Within PET-MAD-S 1.6 (machine-learned potential), the tantalum vanadium selenide TaVSe₅ (I4mm) (remark: without LO-TO splitting) is found to have a highest phonon wavenumber at q = 0 (without LO–TO splitting) of 284 1/cm.
Within DFT-r2SCAN, the tantalum niobium carbide TaNbC₂ (P6̄) (+2.4% (0001) biaxial strain, out-of-plane dimension fixed) is found to have a calculated Eg of 0.00 eV.
Within DFT-r2SCAN, indium suboxide (Pn3̄m) is found to have a mean density of states in a window of roughly ±0.2 eV centred on EF of 0.411 states/eV per atom, a single-crystal elastic constant C11 of 87.18 GPa, a single-crystal elastic constant C12 of 49.33 GPa and a single-crystal elastic constant C44 of -6.66 GPa.
Within DFT (LDA), 1T-platinum diselenide (-2.25% equibiaxial strain in (0001)) is found to have a mean density of states in a window of roughly ±0.2 eV centred on EF of 0.254 states/eV per atom, an avg. Fermi velocity vF of 4.692 10⁵ m/s, an energy relative to the unstrained structure of 13.54 meV/atom and an avg. in-plane stress (+ = tension) of -4.872 GPa.